We ran PBEsol on a neutral sulfur vacancy (next to 3 In) in a sheet of InGaS<sub>2</sub> (36 atoms/cell) (remark: doubtful) and found that its conduction band minimum below the vacuum level is 4.62 eV.

We ran PBE+D3 on the (100) surface of cristobalite-type BAsO4 (I-4) (9.0 Å film) and found that its conduction band minimum below the vacuum level is 5.56 eV.